a substrate-free ZrO2 film 8 cation layers thick, cut parallel to the (011) plane of the monoclinic P21/c crystal (38 Å² surface cell, 3 NH3 added to each of the top and bottom faces) was studied in r²SCAN+rVV10 (remark: not checked against measurements), where its mean bond length of NH2 bound to 1 cation (at the surface) equals 2.20 Å, its mean Bader charge of NH2 bound to 1 cation (at the surface) equals -0.67 e, its mean bond length of NH3 bound to 1 cation (at the surface) equals 2.43 Å, its mean Bader charge of NH3 bound to 1 cation (at the surface) equals 0.02 e, its mean bond length of O bound to 3 cations (at the surface) equals 2.12 Å and its mean Bader charge of O bound to 3 cations (at the surface) equals -1.32 e.